[r²SCAN+rVV10] amorphous HfO2 with 6.7 OH groups/nm², Hf atom (in C7H12HfNO; bonded to N, O and 5 C, and to 2 O of the surface) of the adsorbed product of the step O-Hf(C5H5)(NMe2)2* + H2O → O-Hf(C5H5)(NMe2)(OH)* + HNMe2 (earlier: HfCp(NMe2)3 binds at O-H and loses NMe2 as HNMe2), coverage = 0.84/nm2 (remark: one small patch, and a learned potential made the glass; the product may have lower forms): length of the Hf–N bond = 2.08 Å, length of the Hf–O bond = 2.09 Å, shortest Hf–C bond length = 2.52 Å, longest Hf-C bond distance = 2.56 Å, distance from Hf to the nearest surface O atom = 1.93 Å, longest adsorbate–surface Hf–O bond = 2.37 Å